crystal & symmetry & case & method & result \\
\hline
tetragonal Ir$_2$NaSi$_2$ & I4/mmm, No. 139 & - & r2SCAN & ρ 9.48 g/cm³; energy relative to competing phases -43 meV per atom; cohesive energy 5.60 eV atom⁻¹; N(E$_F$) 0.45 per eV per atom \\
trigonal Sn$_2$Pd$_2$Mg & P$\bar{3}$m1, No. 164 & - & r2SCAN & resistivity ρ at 300 K 10.1 micro-ohm cm \\
hexagonal RhAlO$_3$ & P6$_3$/mmc, No. 194 & - & G0W0@r2SCAN & minimum direct gap from r²SCAN-based G₀W₀ 3.55 eV; minimum direct gap minus fundamental gap from G0W0 on top of r2SCAN 0.00 eV \\
cubic ReTaTi$_2$ & F$\bar{4}$3m, No. 216 & - & r2SCAN & mean atomic volume 16.4 Å3/atom \\
trigonal Bi$_2$PtLi & P$\bar{3}$m1, No. 164 & - & r2SCAN & resistivity ρ at 300 K 16.4 micro-ohm cm \\
tetragonal Th$_3$LiAsO$_5$ & P4/nmm, No. 129 & - & HSE06 & theoretical direct band gap 1.20 eV \\
CuInGeSe4 & I-4 & - & r2SCAN & electronic part of the relative permittivity at the r²SCAN level 9.11 \\
ilmenite-type MnNiO$_3$ & - & - & r2SCAN+rVV10 & formation energy per atom -1.80 eV atom⁻¹ \\
rhombohedral NaSbP$_2$S$_6$ & R3, No. 146 & - & r2SCANh & theoretical direct band gap 2.85 eV; ρ 2.70 g/cm³ \\
cubic dinickel phosphide & Fm$\bar{3}$m, No. 225 & - & r2SCAN & magnetic moment per atom 0.00 Bohr magnetons per atom \\
KLa2CuTeS3 & Cmcm & element: K & PBEsol & PBEsol ω$_{min}$ over optical phonons at Γ and cell-doubling phonons 21 1/cm \\
CaMg2AsN & P4/mmm & - & r2SCAN & ρ 3.44 g/cm³ \\
CsCl·3H2O & P-6 & - & r2SCAN & formation energy per atom -1.19 eV atom⁻¹ \\
tetragonal AlIn$_4$F$_7$ & I$\bar{4}$, No. 82 & - & optB86b-vdW & theoretical direct band gap 2.39 eV \\
orthorhombic VTlCs$_2$O$_4$ & Imm2, No. 44 & - & r2SCAN, of the electrons alone, at long wavelengths & refractive index n 1.877; birefringence 0.069 \\
cubic PdYbH$_3$ & Pm$\bar{3}$m, No. 221 & - & r2SCAN & line resistivity at 8 nm linewidth and 300 K (square cross-section, r2SCAN) 13.4 micro-ohm cm \\
cubic RhCaLiH$_6$ & F$\bar{4}$3m, No. 216 & - & r2SCAN & theoretical bandgap energy 3.40 eV \\
hexagonal LaB$_3$N$_4$ & P$\bar{6}$2c, No. 190 & - & r2SCAN & mean atomic volume 9.2 Å3/atom \\
O3-VNaO$_2$ & - & - & r2SCAN+U & formation energy per atom -2.35 eV atom⁻¹ \\
trigonal MoTiHf & P3m1, No. 156 & - & anisotropic Eliashberg theory in PBEsol & superconducting critical temperature T$_c$ (anisotropic Migdal–Eliashberg) 5.2 K \\
monoclinic ZrCu$_2$Rb$_2$S$_4$ & C2/m, No. 12 & - & HSE06 & magnetic moment per atom 0.00 Bohr magnetons per atom \\
orthorhombic Bi$_4$Y$_2$O$_9$ & C222, No. 21 & - & HSE06 & formation energy per atom -1.94 eV atom⁻¹ \\
Chevrel-phase Mo$_6$YSe$_8$ & - & - & r2SCAN & mean interband contribution to Im ε between 800 and 2500 nm 3.8; volume-normalized absorption cross-section of a small spherical particle in water, averaged over λ = 700–1350 nm 1.4 μm² per μm³; volume-normalized absorption cross-section of a small spherical particle in water, averaged over λ = 400–700 nm 6.9 μm² per μm³ \\
Ca3PN & R-3c & - & a symmetry test for piezoelectricity & abs(d$_{33}$) 0.0 pC/N; maximum thickness-extensional electromechanical coupling coefficient k_t² 0.0 %; highest effective piezoelectric coefficient d$_{33}$ along any direction 0.0 pC/N; highest longitudinal piezoelectric stress constant 0.00 C/m²; largest longitudinal piezoelectric voltage constant (g$_{33}$,max) 0 mV m/N; hydrostatic charge constant (d$_h$) 0.0 pC/N \\
rhombohedral Sn$_5$AgSb$_3$P & R3m, No. 160 & - & rev-vdW-DF2 & formation energy per atom 0.02 eV atom⁻¹ \\
orthorhombic Rh$_2$BaGe$_4$S$_6$ & Pbca, No. 61 & - & r2SCAN & mode-averaged longitudinal polar-optical phonon energy 28 meV; clamped-ion dielectric constant ε$_∞$ for polaron modeling 10.20; ε$_{static}$ (polaron model input) 17.3 \\
triclinic Hf$_3$HF$_{11}$ & P1, No. 1 & - & r2SCAN & magnetic moment per atom 0.00 Bohr magnetons per atom \\
cubic sodium hydride & Fm$\bar{3}$m, No. 225 & - & r2SCAN & electronic part of the relative permittivity at the r²SCAN level 2.88 \\
hexagonal BeSrSi & P$\bar{6}$m2, No. 187 & - & r2SCAN & mean atomic volume 21.6 Å3/atom \\
C4 Er1 Nb3 & R-3m, rhombohedral & - & isotropic Eliashberg theory in r2SCAN & isotropic Migdal–Eliashberg critical temperature 15.1 K \\
orthorhombic In$_4$SrLi & Cmcm, No. 63 & - & r2SCAN & magnetic moment per atom 0.00 Bohr magnetons per atom \\
rhombohedral HfNaSe$_2$ & R$\bar{3}$m, No. 166 & - & r2SCAN+rVV10, from the optical spectrum & ω$_p$,intra 4.00 eV \\